{"compound": "BaPrMn₂O₅", "space_group": "No. 123", "method": "r2SCAN+U", "reflectance dip wavelength [nm]": 740, "dip reflectance [%]": 6}
{"compound": "ScPtCuAl", "space_group": "No. 216", "method": "DFT-r2SCAN", "reflectance dip wavelength [nm]": 400, "dip reflectance [%]": 32}
{"compound": "CaZnGe", "space_group": "No. 187", "method": "DFT-r2SCAN", "reflectance dip wavelength [nm]": 740, "dip reflectance [%]": 40}
{"compound": "SrNiGe₃", "space_group": "No. 107", "method": "DFT-r2SCAN", "reflectance dip wavelength [nm]": 670, "dip reflectance [%]": 51}
{"compound": "BaCuAgSn2", "space_group": "I-4m2", "method": "DFT-r2SCAN", "reflectance dip wavelength [nm]": 390, "dip reflectance [%]": 43}
{"compound": "Ca₃NiSn₄", "space_group": "No. 59", "method": "DFT-r2SCAN", "reflectance dip wavelength [nm]": 610, "dip reflectance [%]": 47}
{"compound": "BaSrPdSi3", "space_group": "Fmmm", "method": "DFT-r2SCAN", "reflectance dip wavelength [nm]": 500, "dip reflectance [%]": 32}
{"compound": "Ca4AgInN2", "space_group": "Amm2", "method": "DFT-r2SCAN", "reflectance dip wavelength [nm]": 410, "dip reflectance [%]": 30}
{"compound": "Ti₄Fe₃Cu", "space_group": "No. 123", "method": "DFT-r2SCAN", "reflectance dip wavelength [nm]": 470, "dip reflectance [%]": 48}
{"compound": "Y₅SiSe₅", "space_group": "No. 12", "method": "r2SCAN+rVV10", "reflectance dip wavelength [nm]": 530, "dip reflectance [%]": 22}
{"compound": "Ba₂Cu₂Sn", "space_group": "No. 15", "method": "DFT-r2SCAN", "reflectance dip wavelength [nm]": 410, "dip reflectance [%]": 40}
{"compound": "NbAl", "space_group": "No. 11", "method": "DFT-r2SCAN", "reflectance dip wavelength [nm]": 520, "dip reflectance [%]": 50}
{"compound": "NiAs-type chromium(II) selenide", "method": "DFT-r2SCAN", "reflectance dip wavelength [nm]": 500, "dip reflectance [%]": 15}
{"compound": "Ba₂Sr₃Pd₂", "space_group": "No. 12", "method": "DFT-r2SCAN", "reflectance dip wavelength [nm]": 440, "dip reflectance [%]": 38}
{"compound": "delta1-molybdenum mononitride", "method": "DFT-r2SCAN", "reflectance dip wavelength [nm]": 450, "dip reflectance [%]": 31}
{"compound": "Fe3Co2", "space_group": "I4/mmm", "method": "DFT-r2SCAN", "reflectance dip wavelength [nm]": 480, "dip reflectance [%]": 49}
{"compound": "TiPt₂Cu", "space_group": "No. 59", "method": "DFT-r2SCAN", "reflectance dip wavelength [nm]": 420, "dip reflectance [%]": 52}
{"compound": "NiCu₂Zn₅", "space_group": "No. 139", "method": "DFT-r2SCAN", "reflectance dip wavelength [nm]": 630, "dip reflectance [%]": 52}
{"compound": "ZrCu", "space_group": "P21/m", "method": "DFT-r2SCAN", "reflectance dip wavelength [nm]": 440, "dip reflectance [%]": 43}
{"compound": "MgHfPd₄Zn₂", "space_group": "No. 123", "method": "DFT-r2SCAN", "reflectance dip wavelength [nm]": 450, "dip reflectance [%]": 40}
{"compound": "ScNi₂Si₂", "space_group": "No. 129", "method": "DFT-r2SCAN", "reflectance dip wavelength [nm]": 550, "dip reflectance [%]": 42}
{"compound": "Sc₆In₂O", "space_group": "No. 225", "method": "DFT-r2SCAN", "reflectance dip wavelength [nm]": 460, "dip reflectance [%]": 40}
{"compound": "ScPtGa", "space_group": "Pnma", "method": "DFT-r2SCAN", "reflectance dip wavelength [nm]": 400, "dip reflectance [%]": 43}
{"compound": "CaY₂CBi", "space_group": "No. 123", "method": "DFT-r2SCAN", "reflectance dip wavelength [nm]": 560, "dip reflectance [%]": 30}